Simulation summary

monoclinic HfO2 (space group P21/c), Sc on Hf's site next to Zr on Hf's site, charge +1, spin 1, about C1 symmetry, nucleus: O with 3 Hf at 2.04 to 2.20 Å, 4.03 Å from the atom with the most spin by HSE06 -> p contribution to the site's PAW-sphere spin magnetisation 0.091 electrons
theta-Al2O3 (space group C2/m), N on O's site next to a vacancy of O, charge 0, spin 1/2, on the O site with 3 Al at a mean 1.83 Å and the O site with 4 Al at a mean 1.93 Å, about Cs symmetry, nucleus: O with 4 Al at 1.78 to 1.99 Å, 1.78 Å from the atom with the most spin by HSE06 (remark: this charge is never the stable one) -> p contribution to the site's PAW-sphere spin magnetisation 0.015 electrons
rutile GeO₂ (space group P4₂/mnm), N_{O}-F_{O} associate, charge +1, spin 1/2, about C2v symmetry, nucleus: O with 3 Ge at 1.89 to 1.90 Å, 2.65 Å from the atom with the most spin, mean of 4 alike by HSE06 -> p contribution to the site's PAW-sphere spin magnetisation 0.016 electrons